First-principles data

Q: What does HSE06 give for Cr on B's site in BN (F-43m) (charge 0, spin 3/2, about C2v symmetry, nucleus: B with 4 N at 1.53 to 1.58 Å, 2.6 Å from the atom with the most spin, mean of 2 alike) (remark: in a test radical the isotropic part was over 25% off the all-electron value)?
A: The ¹¹B Fermi contact term A_iso is 5.28 MHz and the axial part b of the boron-11 hyperfine tensor (where A∥ = a + 2b) is 1.34 MHz.